Calculated properties

formula & symmetry & theory & remark & result & experiment \\
\hline
ordered PbSe$_{0.75}$S$_{0.25}$ & #221 & DFT (r2SCAN) & - & longitudinal wave velocity of the polycrystalline aggregate 3.412 km/s; polycrystalline transverse sound velocity 1.931 km/s; elastic Debye temperature θ$_{D}$ 208.7 K & - \\
ZnSnAs$_{2}$ & #156 & DFT-PBE & - & E$_{f}$ -0.14 eV per atom & ZnSnAs2 (I-42d): formation enthalpy -58.6 kJ/mol \\
ordered Si$_{0.5}$Ge$_{0.5}$F$_{4}$ & #12 & r2SCAN+rVV10 & doubtful: it relaxed to a cell whose proportions differ from the given one's by over 8% & E$_{f}$ -2.90 eV per atom & - \\
tetragonal MgH$_{2}$ & - & DFT-PBE & - & average electron effective mass 0.48 m0 & - \\